1. isolated neutral B–Ta diatomic system, lowest electronic state found, relative to the separate atoms: scalar-relativistic PBE0 (remark: not checked against measurements) interaction potential at an internuclear distance of 0.45 Å 780.9 eV, interaction potential at an internuclear distance of 0.5 Å 568.3 eV, interaction potential at an internuclear distance of 0.6 Å 318.6 eV
2. isolated neutral Rh–Ta diatomic system, lowest electronic state found, relative to the separate atoms: scalar-relativistic ωB97M-V (remark: not checked against measurements; lacks spin-orbit coupling, which matters here) interaction potential at an internuclear distance of 1.1 Å 131.7 eV, interaction potential at an internuclear distance of 1.2 Å 78.53 eV, interaction potential at an internuclear distance of 1.3 Å 45.67 eV, interaction potential at an internuclear distance of 1.4 Å 25.30 eV, interaction potential at an internuclear distance of 1.5 Å 12.81 eV, interaction potential at an internuclear distance of 1.6 Å 5.285 eV
3. isolated neutral Ar–Lu diatomic system, lowest electronic state found, relative to the separate atoms: scalar-relativistic MP2 (remark: not checked against measurements) interaction potential at an internuclear distance of 2.8 Å 0.343 eV
4. an isolated pair of neutral Au and Hg atoms, lowest electronic state found, relative to the separate atoms: scalar-relativistic Hartree-Fock (remark: not checked against measurements) interaction potential at an internuclear distance of 0.45 Å 8240.4 eV, interaction potential at an internuclear distance of 0.5 Å 5720.2 eV, interaction potential at an internuclear distance of 0.6 Å 2992.5 eV, interaction potential at an internuclear distance of 0.7 Å 1686.8 eV, interaction potential at an internuclear distance of 0.8 Å 993.0 eV, interaction potential at an internuclear distance of 0.9 Å 605.7 eV
5. isolated neutral N–Ru diatomic system, lowest electronic state found, relative to the separate atoms: scalar-relativistic PBE0 (remark: not checked against measurements) interaction potential at an internuclear distance of 0.15 Å 10106.2 eV, interaction potential at an internuclear distance of 0.2 Å 5946.7 eV, interaction potential at an internuclear distance of 0.25 Å 3740.4 eV, interaction potential at an internuclear distance of 0.3 Å 2443.8 eV, interaction potential at an internuclear distance of 0.35 Å 1657.6 eV, interaction potential at an internuclear distance of 0.4 Å 1165.8 eV
6. isolated neutral Ag–In diatomic system, lowest electronic state found, relative to the separate atoms: scalar-relativistic ωB97M-V (remark: not checked against measurements) interaction potential at an internuclear distance of 0.35 Å 8834.5 eV, interaction potential at an internuclear distance of 0.4 Å 6093.4 eV, interaction potential at an internuclear distance of 0.45 Å 4402.2 eV, interaction potential at an internuclear distance of 0.5 Å 3279.0 eV, interaction potential at an internuclear distance of 0.6 Å 1870.5 eV, interaction potential at an internuclear distance of 0.7 Å 1071.5 eV
7. an isolated pair of neutral Ti and Ag atoms, lowest electronic state found, relative to the separate atoms: scalar-relativistic PBE0 (remark: not checked against measurements) interaction potential at an internuclear distance of 1.2 Å 51.68 eV, interaction potential at an internuclear distance of 1.3 Å 33.40 eV, interaction potential at an internuclear distance of 1.4 Å 21.53 eV, interaction potential at an internuclear distance of 1.5 Å 13.89 eV, interaction potential at an internuclear distance of 1.6 Å 8.962 eV, interaction potential at an internuclear distance of 1.8 Å 3.390 eV
8. an isolated pair of neutral Sr and Mo atoms, lowest electronic state found, relative to the separate atoms: scalar-relativistic MP2 (remark: not checked against measurements) interaction potential at an internuclear distance of 0.4 Å 4663.6 eV, interaction potential at an internuclear distance of 0.45 Å 3340.0 eV, interaction potential at an internuclear distance of 0.5 Å 2381.8 eV, interaction potential at an internuclear distance of 0.6 Å 1310.4 eV, interaction potential at an internuclear distance of 0.7 Å 786.5 eV, interaction potential at an internuclear distance of 0.8 Å 492.7 eV
9. isolated neutral He–Mg diatomic system, lowest electronic state found, relative to the separate atoms: scalar-relativistic MP2 (remark: not checked against measurements) interaction potential at an internuclear distance of 1.2 Å 5.048 eV, interaction potential at an internuclear distance of 1.3 Å 3.612 eV, interaction potential at an internuclear distance of 1.4 Å 2.683 eV, interaction potential at an internuclear distance of 1.5 Å 2.064 eV, interaction potential at an internuclear distance of 1.6 Å 1.634 eV, interaction potential at an internuclear distance of 1.8 Å 1.083 eV
10. isolated neutral Si–Sr diatomic system, lowest electronic state found, relative to the separate atoms: scalar-relativistic CCSD(T) (remark: not checked against measurements) interaction potential at an internuclear distance of 2 Å 2.866 eV, interaction potential at an internuclear distance of 2.2 Å 1.337 eV, interaction potential at an internuclear distance of 2.4 Å -0.093 eV, interaction potential at an internuclear distance of 2.6 Å -0.866 eV
11. isolated neutral Ar–V diatomic system, lowest electronic state found, relative to the separate atoms: scalar-relativistic LDA (remark: not checked against measurements) interaction potential at an internuclear distance of 1.1 Å 50.89 eV, interaction potential at an internuclear distance of 1.2 Å 34.12 eV, interaction potential at an internuclear distance of 1.3 Å 22.96 eV, interaction potential at an internuclear distance of 1.4 Å 15.36 eV, interaction potential at an internuclear distance of 1.5 Å 10.11 eV, interaction potential at an internuclear distance of 1.6 Å 6.439 eV
12. isolated neutral Be–Mn diatomic system, lowest electronic state found, relative to the separate atoms: scalar-relativistic CCSD(T) (remark: not checked against measurements) interaction potential at an internuclear distance of 2 Å 1.334 eV, interaction potential at an internuclear distance of 2.2 Å 0.702 eV
13. isolated neutral H–Rb diatomic system, lowest electronic state found, relative to the separate atoms: scalar-relativistic MP2 (remark: not checked against measurements) interaction potential at an internuclear distance of 1.3 Å 3.978 eV, interaction potential at an internuclear distance of 1.4 Å 2.500 eV, interaction potential at an internuclear distance of 1.5 Å 1.366 eV, interaction potential at an internuclear distance of 1.6 Å 0.499 eV, interaction potential at an internuclear distance of 1.8 Å -0.640 eV, interaction potential at an internuclear distance of 2 Å -1.232 eV
14. isolated neutral Mg–Zn diatomic system, lowest electronic state found, relative to the separate atoms: scalar-relativistic r2SCAN (remark: not checked against measurements) interaction potential at an internuclear distance of 0.2 Å 6885.1 eV, interaction potential at an internuclear distance of 0.25 Å 4387.0 eV, interaction potential at an internuclear distance of 0.3 Å 2868.9 eV, interaction potential at an internuclear distance of 0.35 Å 1940.6 eV, interaction potential at an internuclear distance of 0.4 Å 1355.8 eV, interaction potential at an internuclear distance of 0.45 Å 973.1 eV
15. isolated neutral Co–Os diatomic system, lowest electronic state found, relative to the separate atoms: scalar-relativistic MP2 (remark: not checked against measurements; lacks spin-orbit coupling, which matters here; less sure, as one determinant describes the pair poorly; far from CCSD(T), as second order isn't enough) interaction potential at an internuclear distance of 1.6 Å 0.837 eV
16. isolated neutral K–Rb diatomic system, lowest electronic state found, relative to the separate atoms: scalar-relativistic LDA (remark: not checked against measurements) interaction potential at an internuclear distance of 0.25 Å 7697.9 eV, interaction potential at an internuclear distance of 0.3 Å 5032.2 eV, interaction potential at an internuclear distance of 0.35 Å 3491.1 eV, interaction potential at an internuclear distance of 0.4 Å 2507.7 eV, interaction potential at an internuclear distance of 0.45 Å 1780.3 eV, interaction potential at an internuclear distance of 0.5 Å 1293.6 eV
17. isolated neutral Mn–Tl diatomic system, lowest electronic state found, relative to the separate atoms: scalar-relativistic PBE0 (remark: not checked against measurements; lacks spin-orbit coupling, which matters here) interaction potential at an internuclear distance of 1 Å 182.4 eV, interaction potential at an internuclear distance of 1.1 Å 120.5 eV, interaction potential at an internuclear distance of 1.2 Å 81.06 eV, interaction potential at an internuclear distance of 1.3 Å 54.77 eV, interaction potential at an internuclear distance of 1.4 Å 37.16 eV, interaction potential at an internuclear distance of 1.5 Å 24.87 eV
18. isolated neutral Be–La diatomic system, lowest electronic state found, relative to the separate atoms: scalar-relativistic r2SCAN (remark: not checked against measurements; r2SCAN's free La atom has a configuration that isn't the lowest in CCSD(T)) interaction potential at an internuclear distance of 2.2 Å -0.521 eV, interaction potential at an internuclear distance of 2.4 Å -0.922 eV
19. isolated neutral Ni–Au diatomic system, lowest electronic state found, relative to the separate atoms: scalar-relativistic r2SCAN (remark: not checked against measurements) interaction potential at an internuclear distance of 0.8 Å 445.5 eV, interaction potential at an internuclear distance of 0.9 Å 267.3 eV, interaction potential at an internuclear distance of 1 Å 164.9 eV, interaction potential at an internuclear distance of 1.1 Å 103.2 eV, interaction potential at an internuclear distance of 1.2 Å 64.85 eV, interaction potential at an internuclear distance of 1.3 Å 40.52 eV
20. isolated neutral Be–Ga diatomic system, lowest electronic state found, relative to the separate atoms: scalar-relativistic CCSD(T) (remark: not checked against measurements) interaction potential at an internuclear distance of 0.8 Å 59.78 eV, interaction potential at an internuclear distance of 0.9 Å 39.15 eV, interaction potential at an internuclear distance of 1 Å 26.63 eV, interaction potential at an internuclear distance of 1.1 Å 18.48 eV, interaction potential at an internuclear distance of 1.2 Å 12.88 eV, interaction potential at an internuclear distance of 1.3 Å 8.925 eV
21. an isolated pair of neutral F and Y atoms, lowest electronic state found, relative to the separate atoms: scalar-relativistic ωB97M-V (remark: not checked against measurements) interaction potential at an internuclear distance of 0.15 Å 11526.7 eV, interaction potential at an internuclear distance of 0.2 Å 6775.6 eV, interaction potential at an internuclear distance of 0.25 Å 4279.4 eV, interaction potential at an internuclear distance of 0.3 Å 2806.8 eV, interaction potential at an internuclear distance of 0.35 Å 1909.5 eV, interaction potential at an internuclear distance of 0.4 Å 1346.4 eV
22. isolated neutral P–Ru diatomic system, lowest electronic state found, relative to the separate atoms: scalar-relativistic LDA (remark: not checked against measurements) interaction potential at an internuclear distance of 0.5 Å 1216.1 eV, interaction potential at an internuclear distance of 0.6 Å 694.6 eV, interaction potential at an internuclear distance of 0.7 Å 421.0 eV, interaction potential at an internuclear distance of 0.8 Å 261.3 eV, interaction potential at an internuclear distance of 0.9 Å 160.5 eV, interaction potential at an internuclear distance of 1 Å 96.12 eV
23. an isolated pair of neutral B and Zn atoms, lowest electronic state found, relative to the separate atoms: scalar-relativistic LDA (remark: not checked against measurements) interaction potential at an internuclear distance of 1.4 Å 3.451 eV, interaction potential at an internuclear distance of 1.5 Å 1.782 eV, interaction potential at an internuclear distance of 1.6 Å 0.571 eV, interaction potential at an internuclear distance of 1.8 Å -0.656 eV, interaction potential at an internuclear distance of 2 Å -1.029 eV
24. isolated neutral C–Ar diatomic system, lowest electronic state found, relative to the separate atoms: scalar-relativistic LDA (remark: not checked against measurements) interaction potential at an internuclear distance of 0.1 Å 8147.0 eV, interaction potential at an internuclear distance of 0.125 Å 5733.7 eV, interaction potential at an internuclear distance of 0.15 Å 4250.4 eV, interaction potential at an internuclear distance of 0.2 Å 2565.0 eV, interaction potential at an internuclear distance of 0.25 Å 1648.6 eV, interaction potential at an internuclear distance of 0.3 Å 1100.4 eV
25. isolated neutral Ga–Br diatomic system, lowest electronic state found, relative to the separate atoms: scalar-relativistic MP2 (remark: not checked against measurements) interaction potential at an internuclear distance of 0.8 Å 314.8 eV, interaction potential at an internuclear distance of 0.9 Å 187.0 eV, interaction potential at an internuclear distance of 1 Å 115.8 eV, interaction potential at an internuclear distance of 1.1 Å 73.56 eV, interaction potential at an internuclear distance of 1.2 Å 47.00 eV, interaction potential at an internuclear distance of 1.3 Å 29.59 eV
26. isolated neutral Cr–Nb diatomic system, lowest electronic state found, relative to the separate atoms: scalar-relativistic PBE0 (remark: not checked against measurements) interaction potential at an internuclear distance of 0.6 Å 919.5 eV, interaction potential at an internuclear distance of 0.7 Å 525.2 eV, interaction potential at an internuclear distance of 0.8 Å 292.7 eV, interaction potential at an internuclear distance of 0.9 Å 166.0 eV, interaction potential at an internuclear distance of 1 Å 95.62 eV, interaction potential at an internuclear distance of 1.1 Å 55.02 eV
27. isolated neutral He–Sr diatomic system, lowest electronic state found, relative to the separate atoms: scalar-relativistic ωB97M-V (remark: not checked against measurements) interaction potential at an internuclear distance of 2.2 Å 0.648 eV, interaction potential at an internuclear distance of 2.4 Å 0.455 eV, interaction potential at an internuclear distance of 2.6 Å 0.330 eV, interaction potential at an internuclear distance of 2.8 Å 0.238 eV, interaction potential at an internuclear distance of 3 Å 0.168 eV, interaction potential at an internuclear distance of 3.25 Å 0.104 eV
28. isolated neutral N–Ni diatomic system, lowest electronic state found, relative to the separate atoms: scalar-relativistic ωB97M-V (remark: not checked against measurements) interaction potential at an internuclear distance of 0.4 Å 788.4 eV, interaction potential at an internuclear distance of 0.45 Å 557.6 eV, interaction potential at an internuclear distance of 0.5 Å 391.0 eV, interaction potential at an internuclear distance of 0.6 Å 198.3 eV, interaction potential at an internuclear distance of 0.7 Å 105.9 eV, interaction potential at an internuclear distance of 0.8 Å 59.09 eV
29. isolated neutral Se–Lu diatomic system, lowest electronic state found, relative to the separate atoms: scalar-relativistic Hartree-Fock (remark: not checked against measurements) interaction potential at an internuclear distance of 0.8 Å 492.9 eV, interaction potential at an internuclear distance of 0.9 Å 304.6 eV, interaction potential at an internuclear distance of 1 Å 193.2 eV, interaction potential at an internuclear distance of 1.1 Å 124.5 eV, interaction potential at an internuclear distance of 1.2 Å 81.63 eV, interaction potential at an internuclear distance of 1.3 Å 54.45 eV
30. an isolated pair of neutral Si and Rh atoms, lowest electronic state found, relative to the separate atoms: scalar-relativistic MP2 (remark: not checked against measurements) interaction potential at an internuclear distance of 0.2 Å 11308.7 eV, interaction potential at an internuclear distance of 0.25 Å 6929.1 eV, interaction potential at an internuclear distance of 0.3 Å 4555.7 eV, interaction potential at an internuclear distance of 0.35 Å 3173.9 eV, interaction potential at an internuclear distance of 0.4 Å 2258.4 eV, interaction potential at an internuclear distance of 0.45 Å 1613.3 eV
31. an isolated pair of neutral Ar and Cu atoms, lowest electronic state found, relative to the separate atoms: scalar-relativistic ωB97M-V (remark: not checked against measurements) interaction potential at an internuclear distance of 1.1 Å 45.75 eV, interaction potential at an internuclear distance of 1.2 Å 29.73 eV, interaction potential at an internuclear distance of 1.3 Å 19.16 eV, interaction potential at an internuclear distance of 1.4 Å 12.25 eV, interaction potential at an internuclear distance of 1.5 Å 7.800 eV, interaction potential at an internuclear distance of 1.6 Å 4.963 eV
32. isolated neutral Be–Nb diatomic system, lowest electronic state found, relative to the separate atoms: scalar-relativistic r2SCAN (remark: not checked against measurements) interaction potential at an internuclear distance of 0.1 Å 11191.3 eV, interaction potential at an internuclear distance of 0.125 Å 7714.6 eV, interaction potential at an internuclear distance of 0.15 Å 5574.0 eV, interaction potential at an internuclear distance of 0.2 Å 3246.3 eV, interaction potential at an internuclear distance of 0.25 Å 2107.3 eV, interaction potential at an internuclear distance of 0.3 Å 1445.2 eV